Compound, Symmetry, System, Method, Result, experimental value
TiNb2Fe4Al, P4/mmm, -, DFT-PBEsol, mean atomic volume 12.9 Å³ per atom, -
CoPd14Tl5BH4, P4/m, "double counting: fixed, bands: r2scan, kelvin: 600", "r2SCAN+DMFT at 600 K with a fixed double counting, paramagnetic", paramagnetic DMFT band gap 0.0 eV; effective mass enhancement from dynamical mean-field theory 1.15; DMFT-calculated electronic heat capacity coefficient per f.u. 9.6 mJ/(mol K²); largest screened local moment along one axis from paramagnetic DMFT 0.33 Bohr magnetons; largest instantaneous local magnetic moment along one axis from DMFT 1.45 Bohr magnetons, -
Bi2WO7, Pc, -, r2SCAN+rVV10, E_f -1.60 eV/atom, -
MgZnBeO3, Cc, -, DFT-r2SCAN, mean atomic volume 9.8 Å³ per atom, -
LuScOsAu, P4/nmm, -, DFT-r2SCAN, rigidity modulus 45.2 GPa; modulus of elasticity 122 GPa, -
CoRu3As8, P2/m, -, DFT-r2SCAN, calculated density 8.02 g cm⁻³; decomposition energy ΔEd (compound minus competing phases) 18 meV atom⁻¹; E_coh 4.27 eV/atom, -
Cr2FeP3, Pnma, (0 3 1) facet, DFT-r2SCAN, surface energy σ 1.53 J/m2, -
BeB4O6(OH)2, P21, -, DFT-r2SCAN, E_f -2.30 eV/atom, -
BaSr5As3, P1, -, DFT-r2SCAN, mean atomic volume 36.2 Å³ per atom, -
NiW2O7, P2/c, -, r2SCAN+U+rVV10, maximum atomic magnetic moment μ_max 1.68 Bohr magnetons; magnetization 0.00 T; ferromagnetic stabilization energy relative to the lowest competing magnetic order -6 meV per magnetic atom, -
CoNiAl3, P-4c2, -, DFT-r2SCAN, calculated E_gap 0.00 eV, -
CuSi2N3, Imm2, (3 1 2) facet, DFT-r2SCAN, surface energy σ 2.23 J/m2, -
zinc silicate-II, -, -, DFT-r2SCAN, E_f -2.25 eV/atom, Zn2SiO4 (R-3): formation enthalpy = -1636.7 kJ/mol (298 K)
TiTa2O7, Cm, -, r2SCAN+rVV10, E_f -3.18 eV/atom, -
Ca4NiO5, Pmn21, -, r2SCAN+U, calculated E_gap 2.22 eV, -
SrYGaTe4, C2/m, -, DFT-r2SCAN, calculated density 4.97 g cm⁻³; decomposition energy ΔEd (compound minus competing phases) 19 meV atom⁻¹; E_coh 3.87 eV/atom, -